Simulation summary

[PBEsol] ScHf3C2S2 (P3m1, #156): density of electronic states g(E) within roughly 0.2 eV on either side of the Fermi level = 0.325 states/eV per atom, arithmetic mean of the Voigt and Reuss shear moduli = 128.9 GPa, Young's modulus (Voigt–Reuss–Hill average) = 309.8 GPa, c11 = 329.4 GPa, c12 = 85.92 GPa, c13 = 98.47 GPa
[HSEsol] Rh2Pt (I4/mmm): density of electronic states g(E) within roughly 0.4 eV on either side of the Fermi level = 1.045 states/eV per atom
[Stillinger-Weber (force field)] Hg5Se2Te3 (I-4m2): arithmetic mean of the Voigt and Reuss shear moduli = 15.75 GPa, Young's modulus (Voigt–Reuss–Hill average) = 42.37 GPa, c11 = 68.42 GPa, c12 = 30.58 GPa, c13 = 37.91 GPa, c33 = 61.27 GPa
[PET-OMat-S (machine-learned potential)] LaIn3Bi2 (C2/c): V/N = 29.9 Å³/atom
[PBEsol] Ra2LuSbO6 (Fm-3m, #225), neutral point defect V_O, 30-atom host supercell: mean outward relaxation of the nearest neighbours around the defect = -0.011 Å, maximum atomic displacement in the host lattice = 0.145 Å
[r²SCAN] IrRhCuSi (F-43m, #216), point defect Li_Cu, substituted fraction x = 1/8: a = 5.848 Å, average distance from the dopant site to its 8 nearest neighbors = 2.519 Å, relative change in mean atomic volume = -0.601 %
[HSE06] TaW8 (I4/mmm) (remark: doubtful): density of electronic states g(E) within roughly 0.4 eV on either side of the Fermi level = 0.336 states/eV per atom
[HSE06] HfSn2Pt2S10 (P3m1): calculated widest band gap in the vicinity of the Fermi level = 1.020 eV, calculated HOMO-LUMO gap = 1.020 eV